{"formula": "shorted capacitor of polar (Pca21) Hf0.5Zr0.5O2 (001) on Ti-ended TiN(111) and under W(110)", "case": "8 cation planes thick, ordered alloy, rock-salt TiN and bcc W strained to fit the film, abrupt single-domain model, polarization counted from cubic fluorite", "xc": "TASK on r²SCAN+rVV10 geometries", "remark": "not checked against measurements; such voltages were far off in lab checks, mostly with the wrong sign", "built-in potential difference at zero D field (electron SBH, top minus bottom) [V]": 0.95}
{"formula": "anatase TiO2", "sg": "I41/amd", "case": "Fe on Ti's site, charge +2, spin 2, about Cs symmetry, nucleus: Ti with 6 O at 1.89 to 2.03 Å, 3.02 Å from the atom with the most spin", "xc": "r²SCAN on HSE06 geometries", "remark": "hardly checked against measurements for such a metal; a lower, rearranged state exists; in a test radical the isotropic part was over 25% off the all-electron value", "A_iso(⁴⁷Ti) [MHz]": -1.47, "dipolar hyperfine constant T for ⁴⁷Ti (A∥ = a_iso + 2T) [MHz]": -0.23}
{"formula": "the reaction CH3NH* → CH3N* + H* on Al-terminated Al3Ti(110)", "xc": "optB88-vdW//rev-vdW-DF2", "remark": "the same calculation in rev-vdW-DF2 missed its lab check", "activation energy from the adsorbed reactant [eV]": 0.87}
{"formula": "cubic SnPd2Li", "sg": "Fm-3m", "case": "r2SCAN structure", "xc": "LAK", "remark": "the lattice has imaginary phonons at 295 K in one or more functionals", "ρ₀λ product (constant mean free path approximation) [×10⁻¹⁶ Ω m²]": 8.27}
{"formula": "cubic NbC", "sg": "Fm-3m", "case": "ruthenium diffusion via vacancies, on C's site, paired with a vacancy of C", "xc": "HSE06 on r²SCAN geometries", "remark": "not checked against measurements; a hybrid on so coarse a k-mesh is unreliable in a metal; activation energies built on it missed their lab check", "activation energy for migration in three dimensions [eV]": 2.40}
{"formula": "GeSi3", "sg": "P-4m2", "case": "Ta on Si's site, an ordered alloy, on the 2g site with 2 Si + 2 Ge neighbours at a mean 2.38 Å", "xc": "G₀W₀@r²SCAN + r²SCAN relaxation energies", "remark": "spin-orbit coupling matters here, and is left out; less sure for a partly filled d or f shell; not converged with the cell's size; not checked against measurements", "(+/0) donor level above the valence band [eV]": 0.35}
{"formula": "clean W(110) surface", "case": "surface W atom (bonded to H and 10 W, and to P of the adsorbate; level with the adsorbate-free surface's top heavy atom; one of 2 alike) beside reacted PH3 (split into HP (on W) and 2 × H (on W)), coverage 0.88 per nm²", "xc": "r²SCAN on r²SCAN+rVV10 geometries", "remark": "other products may be lower", "Bader atomic charge q(W) in the electronic ground state [e]": 0.29, "Bader charge of W with the core hole (hole charge included) [e]": -0.31, "spread of the W 4f7/2 initial-state shifts across like atoms (highest minus lowest) [eV]": 0.22}
{"formula": "InGaZnO4 (amorphous, quench rate = 270 K/ps)", "case": "Zn atom (bonded to 3 O; to 4 O without the defect; 2.18 Å from the defect) at an O vacancy holding two H (charge +2; as one H on metal and a hydroxyl; the missing O was bonded to 2 In, 1 Ga and 1 Zn; nearest metals Ga at 1.7 Å, Zn at 2.2 Å, In at 2.3 Å, In at 2.3 Å and In at 3.7 Å)", "xc": "r²SCAN", "remark": "not checked against measurements; a learned potential made the glass; without the cell's charged background, about 0.2 eV higher per unit of positive charge; with the core hole its sign may differ", "initial-state Zn 1s core-level binding energy shift relative to the Zn average in the defect-free film [eV]": 1.21, "initial-state contribution to the Zn 1s binding energy shift, referenced to the same atom with no defect present [eV]": 1.17}
{"formula": "clean Ru(0001) surface", "case": "surface Ru atom (bonded to H and 9 Ru, and to C of the adsorbate; 0.1 Å above the adsorbate-free surface's top heavy atom) beside the adsorbed product of the step RuCp2 → C10H9Ru* + H* (RuCp2 dissociates at a C-H bond of a ring), coverage 0.99 per nm²", "xc": "r²SCAN+rVV10", "remark": "the product may have lower forms", "Ru–H bond length [angstrom]": 1.87, "lower end of the Ru–Ru bond-length range [angstrom]": 2.66, "Ru-Ru bond length (max) [angstrom]": 2.74, "d(Ru–C_ads) [angstrom]": 2.07}
{"formula": "wurtzite Al0.75Sc0.25N with compensating vacancies on 2.08% of the cation sites and compensating vacancies on 2.08% of the N sites", "case": "stress-free, one quasi-random Al35Sc12N47 cell, single domain", "xc": "LDA", "piezoelectric strain coefficient d33 [pm/V]": 25.7, "piezoelectric strain coefficient d31 [pm/V]": -8.5, "piezoelectric strain coefficient d15 [pm/V]": -2.5, "d33,f of a substrate-clamped film along the c axis [pm/V]": 14.62}
{"formula": "the bcc Mo(110) / one sheet of h-BN / bcc Mo(110) junction", "case": "listed from the bottom up, matched at 7:9:7 surface cells, strained by up to 1.3%, each crystal's close-packed rows turned from the last one's by 6° then 6°, taking the sheet's zigzag rows", "xc": "r²SCAN + Landauer transport", "remark": "this method missed its lab check on sharp joins of pure metals; an idealized interface; a layer is distorted or partly rebuilt", "specific resistance [fΩ m²]": 5.20, "mean electron reflectivity [%]": 85.8, "area-normalised Landauer conductance, G/A [×10¹⁵ S/m²]": 0.1651}
{"formula": "reaction of adsorbed RuH with adsorbed H to give adsorbed Ru and adsorbed H2 on the Al-terminated (100) surface of RuAl", "xc": "harmonic transition-state theory on r²SCAN+rVV10//rev-vdW-DF2", "remark": "the same calculation in rev-vdW-DF2 missed its lab check on barriers; the saddle is only one stage's, and another may be higher; DFT didn't follow the whole path", "log10(k_f/s⁻¹) at 200 °C, per site at unit coverages": 8.5, "log10(k_f/s⁻¹) at 300 °C, per site at unit coverages": 9.9, "log10(k_f/s⁻¹) at 400 °C, per site at unit coverages": 10.9}
{"formula": "low-k organosilicate glass (SiCOH) with a 1:1 CH3:Si ratio (Si22C22O33H66 supercell)", "case": "reaction Si-O + HF → Si-F + H-O of one molecule with one Si-O bond, at one 1.62 Å bond picked as typical, with the attacked Si bonded to 3 O and 1 C, and the leaving O to 2 Si at an angle of 150° to the bond, at the transition state", "xc": "r²SCAN+rVV10", "remark": "the glass is a bond-switching model", "partial-Hessian imaginary frequency (remaining host atoms fixed) [cm⁻¹]": 190, "Si–O distance (attacked atom to leaving atom) [angstrom]": 1.80, "Si–F distance (attacked atom to the molecule's F) [angstrom]": 1.95, "d(F_molecule–H_transferred) [angstrom]": 1.38, "internuclear distance r from the migrating H to the leaving-group O [angstrom]": 1.06}
{"formula": "reaction Mo(CO)6* → Mo(CO)5* + CO* on Si-terminated tetragonal MoSi2(112) precovered with 15.7 Si per nm²", "case": "1.65 nm² cell", "xc": "optB88-vdW//rev-vdW-DF2", "remark": "this method puts whole depositions too far uphill; the surface itself rearranges; the layer rearranges into a lower form than its reference; the search may have missed a lower arrangement of the layer; the layer is metastable", "reaction energy for separately adsorbed reactants and products [eV]": -0.41}
{"formula": "cubic Cu", "sg": "Fm-3m", "case": "under a constant hydrostatic pressure of 8 GPa, in tension along [111], other stresses relaxed, stress and strain counted from the hydrostatic state", "xc": "r²SCAN", "separation of the neighboring copper atoms pulled apart most under tensile loading to 0% strain [angstrom]": 2.490, "separation of the neighboring copper atoms pulled apart most under tensile loading to 1% strain [angstrom]": 2.504, "separation of the neighboring copper atoms pulled apart most under tensile loading to 2.5% strain [angstrom]": 2.527, "separation of the neighboring copper atoms pulled apart most under tensile loading to 5% strain [angstrom]": 2.565, "separation of the neighboring copper atoms pulled apart most under tensile loading to 7.5% strain [angstrom]": 2.604, "separation of the neighboring copper atoms pulled apart most under tensile loading to 10% strain [angstrom]": 2.644}
{"formula": "short-circuited Rh(111)/HfO2(001)/Rh(111) capacitor with a polar Pca2_1 film", "case": "8 cation planes thick, fcc Rh strained to fit the film, abrupt single-domain model, polarization counted from cubic fluorite, at the interface that the polarization points away from", "xc": "r²SCAN+rVV10", "remark": "not checked against measurements; the electrode is strained by up to 5.8%", "out-of-plane separation Δz between the film's outermost cations and the electrode's terminating plane [angstrom]": 3.03, "buckling Δz of the first electrode plane [angstrom]": 0.33, "Bader charge summed over the near half of the electrode, per interface area [e/nm²]": 1.63, "avg. Bader charge, outermost film O [e]": -1.15, "signed distance from the film's outermost cation plane to its outermost oxygen atom (outward positive) [angstrom]": 1.67}